* (110)-oriented Sc1 Zn2 Zr1 surface (Fm-3m, no. 225), 11.6 Å slab: OFR2 (remark: doubtful: it includes the strain energy of another functional's geometry) surface formation energy 1.5 J/m²
* Al1 Ca1 Mg1 (P-62m, no. 189), Al-site Cd (Cd$_{Al}$) (next to 6 Ca and 3 Mg), 1-in-9 replacement: PBEsol (remark: doubtful) substitutional energy -0.1 eV